{"formula": "reaction Ru(PhEt)(chd)* + O* → Ru(chd)* + cyclo[C(CH2CH3)(O)CHCHCHCHCH]* on Ru(0001)", "case": "PhEt: ethylbenzene, chd: 1,3-cyclohexadiene", "xc": "harmonic transition-state theory on r2SCAN+rVV10//rev-vdW-DF2", "remark": "the same calculation in rev-vdW-DF2 missed its lab check on barriers; the path may rise further; only an estimate, as no saddle converged", "log10 of the forward reaction rate per site in s⁻¹ at unit coverages and 200 °C": -10.0, "log10 of the forward reaction rate per site in s⁻¹ at unit coverages and 300 °C": -5.9, "log10 of the forward reaction rate per site in s⁻¹ at unit coverages and 400 °C": -3.0, "log10 k_b (s⁻¹ per site, unit coverages) at 300 °C": -15.0}
{"formula": "BH3* + F* → BH2* + HF* on Mo(110) predosed to 7.1 F per nm²", "case": "1.12 nm² cell", "xc": "harmonic transition-state theory on r2SCAN+rVV10//rev-vdW-DF2", "remark": "the same calculation in rev-vdW-DF2 missed its lab check on clean surfaces' barriers; the layer rearranges into a higher form than its reference, and a lower one may exist", "log10 of the forward reaction rate per site in s⁻¹ at unit coverages and 200 °C": -2.3, "log10 of the forward reaction rate per site in s⁻¹ at unit coverages and 300 °C": 0.5, "log10 of the forward reaction rate per site in s⁻¹ at unit coverages and 400 °C": 2.6}